DFT results

Formula, System, Functional, Result
[Fe(C2H7NO)(H2O)4]²⁺ complex in water, "octahedral, quintet, ligand bound by 1 alcohol OH and 1 amine N, protonated at coordinated alcohol O; ligand, in any protonation state: ethanolamine", B3LYP-D4/C-PCM with no outer waters, bond length from Fe to the ligand's amine N 2.161 Å; bond length from Fe to the ligand's alcohol OH 2.237 Å; shortest bond length from Fe to water 2.141 Å; longest bond length from Fe to water 2.170 Å
aqueous [Fe(C2H8N2)(OH)(H2O)3]²⁺, "octahedral, sextet, ligand bound by 2 amine N; ligand, in any protonation state: ethylenediamine", B3LYP-D4/C-PCM with no outer waters, bond length from Fe to the ligand's amine N 2.151 Å; bond length from Fe to hydroxide 1.841 Å; shortest bond length from Fe to water 2.115 Å; longest bond length from Fe to water 2.187 Å